{"compound": "Al₃AuPd₂", "space_group": "No. 123", "method": "SOGGA", "electronic DOS in a window of about ±0.2 eV centered on the Fermi energy [states/eV per atom]": 0.258}
{"compound": "MgTe₃Zn₂", "space_group": "No. 115", "method": "HISS+SOC", "computed direct band gap [eV]": 2.502}